Simulation summary

1. Sr5CaO6 in C2/m, #12: DFT-r2SCAN lattice thermal conductivity along a at 300 K by the Boltzmann equation in r2SCAN 6.86 W/(m K), lattice thermal conductivity along b at 300 K by the Boltzmann equation in r2SCAN 6.71 W/(m K), lattice thermal conductivity along c at 300 K by the Boltzmann equation in r2SCAN 6.63 W/(m K), free path beyond which half of the heat is carried at 300 K by the Boltzmann equation in r2SCAN 58.9 nm, mean lattice thermal conductivity with one isotope of each element at 300 K by the Boltzmann equation in r2SCAN 6.63 W/(m K), share of the heat-carrying phonons' scattering that is by four-phonon collisions in r2SCAN at 300 K 7.2 %
2. Zn2SiTe4 in I-42m: DFT-r2SCAN lattice thermal conductivity along a at 300 K by the Boltzmann equation in r2SCAN 4.67 W/(m K), lattice thermal conductivity along b at 300 K by the Boltzmann equation in r2SCAN 4.67 W/(m K), lattice thermal conductivity along c at 300 K by the Boltzmann equation in r2SCAN 6.91 W/(m K), free path beyond which half of the heat is carried at 300 K by the Boltzmann equation in r2SCAN 113.5 nm, mean lattice thermal conductivity with one isotope of each element at 300 K by the Boltzmann equation in r2SCAN 5.55 W/(m K), share of the heat-carrying phonons' scattering that is by four-phonon collisions at 300 K by the Boltzmann equation in r2SCAN 9.6 %
3. Cu2CdSnTe2Se2 in Fmm2: r²SCAN+rVV10 (remark: without scattering by electrons) lattice thermal conductivity along a at 300 K by the Boltzmann equation in r2SCAN 4.45 W/(m K), lattice thermal conductivity along b at 300 K by the Boltzmann equation in r2SCAN 4.20 W/(m K), lattice thermal conductivity along c at 300 K by the Boltzmann equation in r2SCAN 3.47 W/(m K), mean lattice thermal conductivity with one isotope of each element at 300 K by the Boltzmann equation in r2SCAN 4.08 W/(m K), lattice thermal conductivity in its best direction at 300 K by the Boltzmann equation in r2SCAN 4.45 W/(m K)
4. YAl3N4 in Cm, #8: DFT-r2SCAN lattice thermal conductivity along a at 300 K by the Boltzmann equation in r2SCAN 22.96 W/(m K), lattice thermal conductivity along b at 300 K by the Boltzmann equation in r2SCAN 43.20 W/(m K), lattice thermal conductivity along c at 300 K by the Boltzmann equation in r2SCAN 20.48 W/(m K), free path beyond which half of the heat is carried at 300 K by the Boltzmann equation in r2SCAN 58.4 nm, mean lattice thermal conductivity with one isotope of each element at 300 K by the Boltzmann equation in r2SCAN 28.45 W/(m K), share of the heat-carrying phonons' scattering that is by four-phonon collisions at 300 K by the Boltzmann equation in r2SCAN 2.0 %